{"formula": "MgCu4In", "sg": "F-43m", "xc": "r2SCAN", "remark": "not checked against measurements", "λep": 0.370, "λtr": 0.368, "logarithmically averaged phonon energy ħω_log [meV]": 13.6}
{"formula": "B2 RuSi", "xc": "r2SCAN", "remark": "not checked against measurements", "λep": 0.147, "λtr": 0.145, "logarithmically averaged phonon energy ħω_log [meV]": 19.6}